Computed values

According to r2SCAN+rVV10, the band of the antisymmetric C-H stretch of CH3 bonded to N (the higher in wavenumber of 2 such; 3 modes per cell) at the reacting site after the step O-H* + Hf(NMe2)4 → O-Hf(NMe2)3* + HNMe2 on β-Si3N4(0001) with 6.0 OH/nm² and 6.0 NH/nm² (1.5 nm² supercell) (remark: such values missed their lab check in r2SCAN+rVV10; the product may have lower forms) has a harmonic wavenumber (intensity-weighted mean) of 3090 cm-1, an anharmonic wavenumber (Morse estimate) of 2960 cm-1 and a harmonic wavenumber with D in place of H of 2286 cm-1. According to PBEsol, zirconium(IV) oxide (Pca2_1, No. 29) (polar orthorhombic structure with a > c > b, (001) plane sheared in the [010] direction, all other stresses relaxed to zero) has a true shear stress (at 9.6% shear strain) of 7.09 GPa, a true shear stress (at 10.1% shear strain) of 7.04 GPa and a true shear stress (at 10.5% shear strain) of 0.82 GPa. At the r2SCAN+rVV10 with HSE06 band edges + a polaron self-interaction correction level, scandium on the magnesium site in MgSe2Zn (P-4m2, No. 115) (alloy with an ordered atomic arrangement) (remark: less sure for a partly filled d or f shell; the host's gap may be too narrow; this method missed its lab check) shows a transition level above valence band (+1/0) of 2.47 eV and a transition level below conduction band (+1/0) of 0.47 eV. At the optB88-vdW//rev-vdW-DF2 level, the reaction Ir(C2H4)2(acac)(g) + 7/2 O2(g) → Ir(s) + 9 CO(g) + 15/2 H2(g) (acac: acetylacetonate) (remark: this method missed its lab check, putting depositions too far uphill) shows an electronic reaction energy of -3.25 eV, a reaction free energy with each gas at 1 bar (200 °C) of -13.16 eV, a reaction free energy with each gas at 1 bar (300 °C) of -14.84 eV and a reaction free energy with each gas at 1 bar (400 °C) of -16.52 eV. According to r2SCAN, Cl trapped at a vacancy of Ti in TiB2 (P6/mmm) (Cl next to 6 B and 2 Ti, including the vacancy's formation, Cl taken from HCl with release of H2, removed Ti referred to the pure element) (remark: not checked against measurements) has a solution energy (without zero-point energy) of 11.44 eV and a solution energy (with zero-point energy) of 11.44 eV. According to harmonic transition-state theory on rev-vdW-DF2, the reaction Ru(chd)(CO)3* → Ru(chd)(CO)2* + CO* on Ru(10-15) precovered with 1.2 chd per nm² (1.69 nm² cell, chd: 1,3-cyclohexadiene) (remark: this method missed its lab check on clean surfaces' barriers; an adsorbed state may be short-lived; may be too fast, as any rise to the separated fragments isn't counted) has a log10 of the forward rate constant in s⁻¹ (200 °C) of 10.5, a log10 of the forward rate constant in s⁻¹ (300 °C) of 10.7 and a log10 of the forward rate constant in s⁻¹ (400 °C) of 10.8. At the RPBE on rescaled r2SCAN geometries level, He at a vacancy trap on the N sublattice of molybdenum mononitride (Pnma, No. 62) (4 Mo and 3 N around He, counting the energy to form the vacancy, He dissolved from its own gas, removed N placed in a pure N reservoir) (remark: not checked against measurements; the defect's cell may have distorted, which slightly raises its energy) shows a solution energy (without zero-point energy) of 5.13 eV and a solution energy (with zero-point energy from r2SCAN) of 5.23 eV. At the r2SCAN level, an O atom (bonded to 2 In and 1 Ga; 3.99 Å from the defect) at an O vacancy (charge +2; the missing O was bonded to 2 In and 1 Ga; nearest metals Ga at 2.0 Å, In at 2.1 Å, In at 2.5 Å, In at 3.0 Å and In at 3.2 Å) in In-Ga-O in the amorphous phase (In:Ga at. ratio 1:2) (remark: such values missed their lab check; a learned potential made the glass) shows a quadrupole coupling C_Q of ¹⁷O of 4.98 MHz and a field-gradient asymmetry η of 0.65.